First-principles data

Q: What does binary-encounter-Bethe (BEB) theory on Hartree-Fock orbitals with an ωB97M-V threshold give for gaseous InMe(Me-amd) (name: (N,N'-dimethylacetamidinato)(methyl)indium) (remark: this method missed its lab check)?
A: The maximum total electron ionization cross section σ_max is 21.2 Å².

Q: What does binary-encounter-Bethe (BEB) theory on G0W0 levels//ωB97X-D3(BJ) give for gaseous BH2(NEt2) (name: (diethylamino)borane) (remark: this method missed its lab check)?
A: The maximum total electron ionization cross section σ_max is 16.5 Å².

Task: estimate the binary-encounter-Bethe (BEB) theory on Hartree-Fock orbitals with an ωB97M-V threshold result for gaseous InI3 (name: indium triiodide) (remark: this method missed its lab check).
Answer: maximum total electron ionization cross section σ_max 19.0 Å²